BaCu₂Al in R3̄m (+2.25% [0001] uniaxial strain) was studied in PET-MAD-S 1.6 (machine-learned potential), where its atomic volume equals 23.5 Å3/atom. Within OFR2, WAs2 in C2/m (+2% uniaxial strain along [010]) is found to have an atomic volume of 17.1 Å3/atom. Within MACE-MPA-0 (machine-learned potential), Nb₄InGa in C2/m is found to have an atomic volume of 18.3 Å3/atom. VGaO₂ in R3̄m was studied in DFT-PBEsol, where its atomic volume equals 10.7 Å3/atom.